Calculated properties

crystal & symmetry & case & functional & remark & lowest zone-center optical phonon frequency (negative if imaginary) [1/cm] \\
\hline
MnInAl2 & I4/mmm & - & MACE-MPA-0 (machine-learned potential) & - & 82.61 \\
Ca2Zn4AlSi3 & C222 & - & GGA-PBEsol & - & 59.95 \\
PtAgSn6 & R-3 & - & PET-OMat-S (machine-learned potential) & - & 39.37 \\
ZnSi2O5 & C2/c & - & rigid-ion Morse (force field) & - & -26.31 \\
Ba2TlPCl2 & P-6m2 & [1-100] axis strained uniaxially by -1.5% & r²SCAN & - & 26.27 \\
TiIr2 & Cmmm & - & HSE & - & 87.12 \\
InGa6P4As3 & R3m & - & PET-OMat-S (machine-learned potential) & - & 34.44 \\
Cu2HgSiS3Se & Cm & - & r²SCAN & - & 38.49 \\
Xe & P6_3/mmc & 3 GPa & r²SCAN+D3(BJ) & - & 39.33 \\
Pt3Al5 & Cmmm & - & EAM (force field) & doubtful: it relaxed to a cell whose proportions differ from the given one's by over 8% & 69.59 \\
Pd2In & C2/m & - & PET-OMat-S (machine-learned potential) & - & 79.84 \\
AgCu8 & C2/m & - & EAM (force field) & - & 99.26 \\
Ga5B2P4Sb3 & R3m & - & MACE-MPA-0 (machine-learned potential) & - & 30.97 \\
Sc3AsSeS & Imm2 & - & GGA-PBEsol & - & 98.08 \\
Hg4AgCuAl2 & R-3m & - & PET-OMat-S (machine-learned potential) & - & -33.53 \\
CO2 & Pbcn & biaxially strained by -1.5% in the (100) plane & HSE06+D3 & - & 26.77 \\